1. rhombohedral CuNi₂Fe₃(PO₄)₆ [R3, rhombohedral]: DFT-HSE06 calculated VBM–CBM gap 0.00 eV